Crystal	Space group	System	Method	Remark	Result
NbRuCoAg	Pmmm, orthorhombic	Fe_Co, 1 in every 8 substituted	r²SCAN+rVV10	-	density of electronic states g(E) within roughly 0.4 eV on either side of the Fermi level 0.557 states/eV per atom; degree of spin polarisation around EF -20.56 %; total spin magnetic moment of the cell 9.2 μB; largest single-site spin moment (m_max) 2.613 μB
Sc₄Ni₅Zn	P4/mmm, tetragonal	-	PET-OMat-S (machine-learned potential)	without LO-TO splitting	ω_max(Γ) 266 cm⁻¹
NaLa₂FeO₆	R-3, rhombohedral	-	vdW-DF-cx	-	largest single-site spin moment (m_max) 2.299 μB
Mg₃Y₂Co₂	Cmmm, orthorhombic	(100)-oriented surface, 7.4 Å thick	DFT-r2SCAN	-	density of electronic states g(E) within roughly 0.2 eV on either side of the Fermi level 0.905 states/eV per atom
Pb₃SeSTe	C2/c, monoclinic	-	HSE12s	-	computed band-gap energy 0.67 eV
ordered TaW₂.₅Mo₀.₅N₄	P1, triclinic	neutral V_N (site 3 of 8), relative to the pure elements, supercell of 32 atoms	r²SCAN+SOC	doubtful: it includes the strain energy of another functional's geometry	E_form 0.03 eV
In₅Sn₂Bi₄	P2/m, monoclinic	neutral V_In (site 3 of 3), 33-atom simulation cell	PBEsol+D3(BJ)	-	density of electronic states g(E) within roughly 0.4 eV on either side of the Fermi level 0.497 states/eV per atom
NbW₃Si₈	P4/mmm, tetragonal	-	r²SCAN+SOC	-	density of electronic states g(E) within roughly 0.4 eV on either side of the Fermi level 0.187 states/eV per atom